{"compound": "Zr at the Σ5 (310)[001] symmetric tilt grain boundary in bcc Mo", "system": "one solute atom per 0.78 nm²", "method": "GGA-PBEsol", "remark": "the same calculation in r2SCAN missed its lab check", "segregation energy at the preferred site with respect to the substitutional position in bulk Mo (negative = exothermic) [eV]": -0.45}
{"compound": "Sn at the Mo(001)/TiN(001) coincidence interface", "system": "one solute atom per 0.79 nm², with TiN strained -0.7% and -0.7% to fit a 8:9 surface-cell match at 45° rotation", "method": "GGA-PBEsol", "remark": "not checked against measurements; an idealized interface, with no sites tried inside the TiN", "segregation energy at the preferred site with respect to the substitutional position in bulk Mo (negative = exothermic) [eV]": -1.29}
{"compound": "P-decorated Mo(110)–bcc Ta(110) coincidence interface", "system": "one solute per 0.63 nm² of interface, lattice-matched at 9:8 surface cells with a 19.5° twist, mismatch strain of 1.1% and 1.1% taken up by Ta", "method": "GGA-PBEsol", "remark": "not checked against measurements; an idealized interface, with no sites tried inside the Ta; an atom of the conductor has entered the other material", "segregation energy at the preferred site with respect to the substitutional position in bulk Mo (negative = exothermic) [eV]": -1.71}